Within TASK, a neutral rhodium vacancy defect (VRh) (next to 12 Rh) in Rh7Ru (space group Fm-3m) (32-site supercell) is found to have an electronic density of states near the Fermi level (within about 0.4 eV) of 1.280 states/eV per atom. Within r2SCAN+SOC, a substitutional silver impurity at the zinc site (AgZn) (next to 2 Sc, 2 Y and 10 Zn) in Zn6ScY (space group P4/mmm) (1 of 24 replaced) is found to have an electronic density of states near the Fermi level (within about 0.4 eV) of 0.266 states/eV per atom. CuAu3Mg (space group C2/c) was studied in r2SCAN, where its electronic density of states near the Fermi level (within about 0.4 eV) equals 0.282 states/eV per atom. A substitutional iron impurity at the iridium site (FeIr) in Sn4IrRuCa2 (space group Amm2) (1 of 4 replaced) was studied in HSE03, where its electronic density of states near the Fermi level (within about 0.4 eV) equals 0.383 states/eV per atom, its spin polarization near EF equals -1.90 %, its M_tot per cell equals 2.743 Bohr magnetons and its highest spin moment of any atom equals 3.012 Bohr magnetons.